{"compound": "Si(100)-(2×1), with one H on each dimer atom", "system": "etch step (*Si)2(*SiH)SiH + HCl(g) → (*Si)(*SiH)SiHCl + *SiH (HCl breaking the Si-Si back bond; biaxially strained by +2%), 1.23 nm² cell", "method": "HSE06-D3(BJ)//r2SCAN+rVV10 with a ωB97M-V cluster correction", "remark": "not checked against measurements", "reactant adsorption energy (negative if bound) [eV]": -0.21, "E(product) − E(separated reactants) [eV]": -0.39}
{"compound": "amorphous SiO2 surface with an OH density of 4.1 nm⁻²", "system": "etch step (*O)2SiF(OH) + HCl(g) → (*O)SiClF(OH) + *OH (HCl breaking the Si-O back bond), at a site where one Si atom starts bonded to F at 1.59, O at 1.59, O at 1.61, O at 1.63 Å, 1.45 nm² cell", "method": "ωB97M-V//r2SCAN+rVV10", "remark": "not checked against measurements; one patch of a glass that a learned potential made; one site of one small amorphous model; the reference surface relaxed to a lower form; the surface is metastable, as it has a lower form", "adsorption energy before reaction (negative if bound) [eV]": -0.42, "E(product) − E(separated reactants) [eV]": 0.31, "energy change of reaction from isolated reactants to product, best site found [eV]": -0.08}